Computed values

crystal & space group & case & functional & remark & result \\
\hline
SiC & P63mc & Ga on Si's site at the Si core of the Frank partial of vacancy type, 4H polytype, Burgers vector 1/4[0001], line along ⟨11-20⟩, fault plane (0001), lowest core structure found, one defect per 12.3 Å of line & r2SCAN & - & distance between Ga and its closest neighboring atom at the core, charge 0 1.98 angstrom; Löwdin atomic charge of Ga at the dislocation core (defect charge state 0) 0.59 e; core-centre distance of the minimum-energy site, charge 0 2.4 angstrom; excess Voronoi volume, in the undecorated dislocation core, of the lowest-energy site for defect charge 0 13.7 % \\
AlSb & F-43m, #216 & Ga substituting for Al at the Al core of a 90° Shockley partial, Burgers vector 1/6⟨112⟩, line along ⟨110⟩, glide plane (111), core structure: glide set, with the double-period reconstruction, one defect per 17.5 Å of line & r2SCAN & - & d_NN(Ga), bulk, q = 0 2.67 angstrom; q_Löwdin(Ga), bulk, defect charge 0 -0.16 e; ΔV_rel (bulk, q = 0) -1.2 Å3 \\
interstitial Ga atom in densified a-SiO2 & - & charge state q = +3, lowest-energy site per supercell, averaged over supercells & r2SCAN & this method missed its lab check; the glass is a bond-switching model & shortest Ga–X distance (X = any atom) 1.79 angstrom \\